[r2SCAN meta-GGA] Am1 B4 O12 Sc3 (C2): hole mass (along [10−1]) = 48 m_e
[r2SCAN+U] Fe1 Li2 O8 Rh3 (R-3m): site moments (Fe) = 3.99 μB, site moments (Rh) = 0.37 μB
[r2SCAN meta-GGA] La2Ce2H9 (I4/mmm): magnetisation = 0.16 T, spin polarisation at Fermi level = -3 %
[r2SCAN meta-GGA] NiRhPd (Cm): nearest neighbours (Ni–Rh) = 2.51 Å, nearest neighbours (Ni–Pd) = 2.58 Å
[r2SCAN meta-GGA] NiTi6N4 (Cmcm): field gradient Vzz (Ni) = 5.04 ×10²¹ V/m², field gradient's asymmetry (Ni) = 0.93, quadrupole coupling size (Ni) = 19.8 MHz, highest NQR line (Ni) = 11.2 MHz
[r2SCAN+rVV10] Cs1 Np1 Te3 Zn1 (Cmcm): hole mass (along a) = 0.21 m_e, hole mass (along b) = 6.4 m_e, hole mass (along c) = 14 m_e
[r2SCAN meta-GGA] Fe1 Ge3 Ti4 (I4/mcm): magnetic moment = 0.00 μB per atom
[r2SCAN meta-GGA] Ag4 Au2 Sr3 (C2/m): electrons per atom (filled shells, Ag 4d) = 9.9, band centre from the Fermi level (filled shells, Ag 4d) = -4.95 eV, electrons per atom (filled shells, Au 5d) = 9.9, band centre from the Fermi level (filled shells, Au 5d) = -4.50 eV
[r2SCAN meta-GGA] La1 Rh1 Si1 (P2_1/c): nearest neighbours (Rh–Si) = 2.34 Å, nearest neighbours (La–Rh) = 2.87 Å
[r2SCAN meta-GGA] Al4 Ba1 Pd1 (Cmcm): mean Bader basin volume (Ba) = 24.8 Å³, mean Bader basin volume (Pd) = 32.2 Å³, mean Bader basin volume (Al) = 17.7 Å³
[r2SCAN meta-GGA] Cu6 Si1 Zn5 (Cmmm): absorption of a small sphere in water (400 to 700 nm) = 17 μm²/μm³, absorption of a small sphere in water (700 to 1350 nm) = 3.4 μm²/μm³
[r2SCAN meta-GGA] Cu1 Ni6 Zn1 (P-6m2): states at the Fermi level = 0.71 per eV per atom
[r2SCAN meta-GGA] K2PbSc2O6 (C2/m): calculated least direct gap with spin-orbit coupling = 3.01 eV
[r2SCAN meta-GGA] P5 Zn6 (R-3c): interband ε2 (0.5 eV) = 18, interband ε2 (0.75 eV) = 9.2, interband ε2 (1 eV) = 5.3, interband ε2 (1.25 eV) = 3.2, interband ε2 (1.5 eV) = 2.6, interband ε2 (2 eV) = 1.5
[r2SCAN+rVV10] KH2F4 (P-1): nearest neighbours (H–F) = 0.98 Å, nearest neighbours (K–F) = 2.69 Å
[r2SCAN+rVV10] Tl2CuCdCl6 (I4/m): electron mass (in the ab plane) = 2.9 m_e, electron mass (along c) = 16 m_e
[r2SCAN meta-GGA] B3 Sc1 Ti1 (Cmcm): absorption of a small sphere in water (400 to 700 nm) = 14 μm²/μm³, absorption of a small sphere in water (700 to 1350 nm) = 8.6 μm²/μm³
[r2SCAN meta-GGA] Ir2 Y2 Zn3 (C2/m): calculated band gap = 0.00 eV
[r2SCAN meta-GGA] Ag4 Ca4 Sr3 (Immm): mean Bader charge (Sr) = 1.25 e, mean Bader charge (Ca) = 1.16 e, mean Bader charge (Ag) = -2.10 e
[r2SCAN+rVV10] Cs4La3NpS8 (R-3m): sizes of spin moments (with spin-orbit coupling, Np) = 3.53 μB, net spin moment (with spin-orbit coupling) = 3.87 μB per formula unit
[r2SCAN meta-GGA] Fe1 Te1 Zr1 (F-43m): elastic constant (C11) = 301 GPa, elastic constant (C12) = 70.9 GPa, elastic constant (C44) = 64.9 GPa
[r2SCAN+rVV10 shifted to the HSE06 gap] Bi1 Nd1 Rb2 S4 (P2/m) (remark: 4f levels left out): onset of direct absorption at 1 per μm = 3.05 eV, calculated onset above band gap = 0.35 eV, onset of direct absorption at 10 per μm = 3.60 eV, direct absorption at 589 nm = 0.00 per μm, efficiency of an ideal solar cell 0.5 μm thick by direct absorption = 3.8 %
[r2SCAN meta-GGA] Cu4 Sc2 Si4 Zr1 (Immm): nearest neighbours (Cu–Si) = 2.35 Å, nearest neighbours (Zr–Si) = 2.80 Å, nearest neighbours (Sc–Si) = 2.83 Å
[r2SCAN shifted to the HSE06 gap + SOC] Bi1 H3 La2 (C2/m): calculated onset above band gap = 0.25 eV, onset of direct absorption at 10 per μm = 1.22 eV, direct absorption at 589 nm = 36 per μm, efficiency of an ideal solar cell 0.5 μm thick by direct absorption = 17.0 %